DD-PBE0 on HSE06 geometries predicts that chromium replacing gallium in GaN (charge +1, spin 1, about C3v symmetry, nucleus: N with 4 Ga at 1.94 to 1.95 Å, 3.75 Å from the atom with the most spin, mean of 6 alike) has an isotropic ¹⁴N hyperfine coupling a of 0.48 MHz, an axial ¹⁴N hyperfine coupling b (A∥ = a + 2b) of 0.12 MHz, a quadrupole coupling eQVzz/h of ¹⁴N of -0.10 MHz and a net spin on the atom (in its Voronoi cell) of 0.002 electrons.

DD-PBE0 on HSE06 geometries predicts that a complex of aluminum replacing silicon and an oxygen interstitial defect in beta-Si<sub>3</sub>N<sub>4</sub> (P6<sub>3</sub>/m) (charge +1, spin 1, about C1 symmetry, nucleus: N with 3 Si at 1.74 to 1.76 Å, 2.8 Å from the atom with the most spin) has an isotropic ¹⁴N hyperfine coupling a of 4.50 MHz, an axial ¹⁴N hyperfine coupling b (A∥ = a + 2b) of 3.96 MHz, a quadrupole coupling eQVzz/h of ¹⁴N of -1.00 MHz and a net spin on the atom (in its Voronoi cell) of 0.141 electrons.